First-principles data

CH<sub>3</sub>CH<sub>2</sub>I* → CH<sub>3</sub>CHI* + H* on Cp-precovered Mo(110) (2.3 Cp/nm²), 1.75 nm² of surface per periodic cell by harmonic transition-state theory on r²SCAN+rVV10//rev-vdW-DF2 (remark: the same calculation in rev-vdW-DF2 missed its lab check on clean surfaces' barriers; any barrier to entering the layer is left out; only an estimate, as no saddle converged; may be too fast, as any rise to the separated fragments isn't counted; a reactant or product has no intact minimum; further bonds break past the saddle) => log10 of the reactive sticking coefficient at 300 °C, neglecting site blocking by the layer 0.0
elementary step (CH3)2NNH2* → CH3N(CH2)NH2* + H* on C2H5-covered Ru(0001) with 4.9 preadsorbed C2H5 per nm², 1.02 nm² of surface per periodic cell by harmonic transition-state theory on rev-vdW-DF2 (remark: this method missed its lab check on clean surfaces' barriers; the layer has a lower arrangement that the search missed; the search may have missed a lower arrangement of the layer; any barrier to entering the layer is left out; may be too fast, as any rise to the separated fragments isn't counted) => log10 of the reactive sticking coefficient at 300 °C, neglecting site blocking by the layer -3.8